First-principles data

When hexagonal intermetallic Ti₃Zr (space group P6̄m2) is calculated with PET-OMat-S (machine-learned potential), the energy of formation is 0.05 eV/atom. When SrAu2GaSn (space group Imm2) is calculated with PBEsol+D3 (remark: doubtful: it includes the strain energy of another functional's geometry), the energy of formation is -0.58 eV/atom. We ran rev-vdW-DF2 on trigonal BSF (space group P3m1) and found that its energy of formation is -1.55 eV/atom. We ran DFT-HSE06 on hexagonal tungsten aluminum carbide W₂AlC (space group P6₃/mmc) and found that its energy of formation is 0.03 eV/atom.